Compound, Space group, Case, Theory, Remark, Result
(012) C₄S₂F₁₂ surface, "P2₁/c, No. 14", -, r2SCAN+rVV10, -, surface energy γ 0.13 J m⁻²
Nb-Rh compound Nb₃Rh₇, "C2/m, No. 12", -, DFT (r2SCAN), -, formation energy from the elements -0.54 eV/atom
Na3MoCl6, P-31c, (0001) surface, r2SCAN+U+rVV10, -, valence band maximum below the vacuum level 7.48 eV
zirconium tantalum carbide Zr₃Ta₂C₅, "R3̄m, No. 166", sulfur at an interstitial site (Sᵢ), DFT (r2SCAN), with one C atom pushed out of its site, relaxation volume of one S interstitial 22.5 Å^3